First-principles data

The (11-20) surface of FeIr2Pd (R-3m) (4.0 Å film) was studied in hybrid DFT (HSE06) (remark: doubtful), where its workfunction equals 4.38 eV.